Q: What does PBE+D4 give for the (100) facet of tetragonal NaCuSe (space group P4/nmm) (10.1 Å film) (remark: doubtful: it includes the strain energy of another functional's geometry)?
A: The surface energy σ is 0.6 J m-2.

Q: What does PET-MAD-S 1.6 (machine-learned potential) give for the (112̄0) facet of trigonal CdHgTe₂ (space group P3m1) (9.2 Å film)?
A: The surface energy σ is 0.2 J m-2.

Task: estimate the PBEsol result for the (110) facet of tetragonal AgSn₂ (space group I4/mmm) (4.6 Å film).
Answer: surface energy σ 0.5 J m-2

Q: What does PET-MAD-S 1.6 (machine-learned potential) give for the (001) facet of C54-TiSi₂ (17.0 Å film)?
A: The surface energy σ is 1.9 J m-2.

Task: estimate the PET-OMAD-S (machine-learned potential) result for the (112̄0) facet of rhombohedral ScGaN₂ (space group R3̄m) (4.6 Å film).
Answer: surface energy σ 2.5 J m-2

Task: estimate the BLYP result for the (11-20) surface of AuAg3 (space group R-3m) (7.2 Å film) (remark: doubtful: it includes the strain energy of another functional's geometry).
Answer: surface energy σ 0.7 J m-2

Task: estimate the PBEsol result for the (010) surface of GeSiO4 (space group P21/c) (8.6 Å film).
Answer: surface energy σ 1.1 J m-2

Task: estimate the SevenNet-0 (machine-learned potential) result for the (010) facet of orthorhombic MgZn₃O₄ (space group Amm2) (4.0 Å film).
Answer: surface energy σ 2.4 J m-2

Q: What does LDA (VWN) give for the (110) facet of cubic Ta (space group Im3̄m) (7.0 Å film) (remark: doubtful: it includes the strain energy of another functional's geometry)?
A: The surface energy σ is 2.7 J m-2.
Measurements on Ta (bcc, Im-3m) find a mean surface energy of 2.8 J/m².

Task: estimate the PW91 result for the (100) facet of anatase HfO₂ (8.0 Å film) (remark: doubtful: it includes the strain energy of another functional's geometry).
Answer: surface energy σ 1.0 J m-2

Q: What does SevenNet-l3i5+D3(BJ) (machine-learned potential) give for the (101̄1) facet of CaAl2Si2-type BaCd₂As₂ (space group P3̄m1) (10.4 Å film)?
A: The surface energy σ is 0.8 J m-2.

Q: What does EAM (force field) give for the (110) facet of monoclinic TiW₂ (space group C2/m) (7.8 Å film)?
A: The surface energy σ is 2.3 J m-2.

Q: What does r2SCAN give for the (111) facet of cubic Mg₃Cd (space group Pm3̄m) (5.0 Å film) (remark: doubtful: it includes the strain energy of another functional's geometry)?
A: The surface energy σ is 0.6 J m-2.

Q: What does PBE give for the (100) facet of monoclinic Sc₄YN₅ (space group C2/m) (4.7 Å film)?
A: The surface energy σ is 3.0 J m-2.

Task: estimate the PET-MAD-S 1.6 (machine-learned potential) result for the (010) facet of monoclinic GaAlSb₂ (space group Cm) (4.4 Å film).
Answer: surface energy σ 0.5 J m-2

Q: What does PBEsol give for the (001) facet of tetragonal LiTiO₂ (space group I4₁/amd) (4.2 Å film)?
A: The surface energy σ is 0.9 J m-2.